Computed values

formula, symmetry, case, functional, remark, result
Cd₂Zn₂S₃Se, R3m, "antimony atom occupying a cadmium lattice site (site 1 of 2), 1 out of 8", DFT (PBEsol), "doubtful: the moment doesn't fit the electron count, so bands are partly filled on this k-mesh", net spin magnetisation per cell 0.778 μB; largest local magnetic moment (spin contribution) 0.188 μB
Si₂GeSn, Fmm2, -, HISS, -, calculated Eg 0.56 eV
Al₄AsSb₃, P3m1, "(11-20)-oriented surface, 10.6 Å thick film", DFT-LDA, doubtful: it includes the strain energy of another functional's geometry, surface energy σ 0.65 J/m2
Mo₅Ge₃C, P6₃/mcm, "boron atom occupying a carbon lattice site, 1 out of 4", HISS, -, "near-Fermi-level density of states (DOS, window half-width ≈ 0.4 eV) 0.446 states/eV per atom"
LaY2ScIn4, R-3m, "(10-10) surface, 7.6 Å film", DFT-LDA, doubtful: it includes the strain energy of another functional's geometry, surface energy σ 1.14 J/m2
PtTeSe4, -, sheet, vdW-DF3-opt2, -, ionization potential (IP) 5.29 eV
Ni₆ZnSn, P-6m2, "neutral antisite zinc on the nickel sublattice (site 1 of 2), 24-atom supercell, referenced to the pure elements", PET-OMat-S (machine-learned potential), -, ΔEf -0.19 eV
Sr₂CoOsO₆, I4/m, -, DFT (PBEsol), -, "near-Fermi-level density of states (DOS, window half-width ≈ 0.4 eV) 0.678 states/eV per atom; spin polarization P close to the Fermi level 7.71 %; largest local magnetic moment (spin contribution) 2.572 μB"